DFT results

hexagonal La$_2$O$_3$ (P-3m1), complex of an O vacancy and an Al substitutional on La, O site (4 × La, 2.37–2.45 Å), q = 0 by r²SCAN (remark: such values missed their lab check, which had only other elements) → La 3d initial-state CLS (binding-energy scale, perfect-crystal reference) of one atom at a distance of 2.8 Å from the defect centre -0.03 eV, La 3d core-electron binding energy shift ΔCEBE referenced to defect-free bulk (initial-state model, mean of 2 atoms at a distance of 3.1 Å from the defect centre) 0.15 eV, La 3d initial-state CLS (binding-energy scale, perfect-crystal reference) of one atom at a distance of 3.8 Å from the defect centre 0.10 eV, La 3d core-electron binding energy shift ΔCEBE referenced to defect-free bulk (initial-state model, mean of 2 atoms at a distance of 3.9 Å from the defect centre) 0.01 eV, La 3d core-electron binding energy shift ΔCEBE referenced to defect-free bulk (initial-state model, mean of 2 atoms at a distance of 5.6 Å from the defect centre) -0.35 eV